Au$_{2}$GeO$_{3}$ [Cc, monoclinic] by r2SCAN meta-GGA => average distance from the Au site to its first coordination shell 2.246 Å
Cs$_{4}$Au$_{2}$PBi [Amm2, orthorhombic] by HSE06 hybrid DFT (remark: doubtful: two programs disagree under PBEsol) => average distance from the Au site to its first coordination shell 2.369 Å
Au3PTe2S2 [Pc] by GGA-PBEsol => average distance from the Au site to its first coordination shell 2.795 Å
Au$_{2}$CdTe$_{2}$ [P2$_{1}$/m, monoclinic] by r2SCAN meta-GGA => average distance from the Au site to its first coordination shell 2.890 Å